Simulation summary

According to constrained RPA (on r2SCAN's bands without spin), sodium niobium selenide (Na3Nb2Se6) in P-31m has a Hund's coupling J in the frontier d bands by constrained RPA of 0.23 eV, a ratio U/W of the frontier d bands by constrained RPA of 1.25 and a repulsion U in the frontier d bands by constrained RPA of 1.6 eV. At the constrained RPA (on r2SCAN's bands without spin) level, sodium niobium selenide (Na2NbSe3) in P-31m shows a Hund's coupling J in the frontier d bands by constrained RPA of 0.24 eV, a ratio of the cost of moving an electron between two ions to its orbitals' spread by hopping of 0.79, a ratio U/W of the frontier d bands by constrained RPA of 1.35 and a repulsion U in the frontier d bands by constrained RPA of 1.8 eV.